First-principles data

MgHgTe2 [R-3m], (11-26) surface; r²SCAN+rVV10 (remark: perhaps lowered by a distortion); surface formation energy 0.28 J m⁻²
Ag3Al2V3O12 [Ia-3d]; r2SCAN meta-GGA; atomic volume 11.5 Å³/atom
Cs4GeTe4 [P-43n]; r²SCAN+rVV10; E_f -1.02 eV per atom
Hg2ScIn3Sn2S12 [C2/m]; r²SCAN+rVV10; E_f -0.75 eV per atom
CuHg2GaS4 [I-4]; r2SCAN meta-GGA; shear modulus 24 GPa; modulus of elasticity 65 GPa
MgHg2CdGe2Si2P8 [P-4]; r2SCAN meta-GGA; shallow-donor binding energy in the hydrogenic effective-mass approximation 15.4 meV; donor Bohr radius 32.9 Å; static relative permittivity εr screening a point charge 14.0
CsLi2Ba4As3 [P-3m1]; r²SCAN+rVV10; atomic volume 41.0 Å³/atom
BaSr3O4 [Pm-3m], (110) surface; r²SCAN+rVV10; surface formation energy 0.91 J m⁻²
Ba6Bi6ICl29 [C2]; HSEsol; net magnetic moment μ 0.00 μ_B/atom
Ba4ZrAs4 [P4_2/nmc]; G0W0 with spin-orbit coupling; calculated band gap 1.61 eV
Ru3Ir [P6_3/mmc], (0001) surface; r2SCAN meta-GGA; r2SCAN E_ads(H2O, molecular) -0.55 eV
NaAcTeSe [R3m], (0001) surface; r²SCAN+rVV10 (remark: may be polar); surface formation energy 0.85 J m⁻²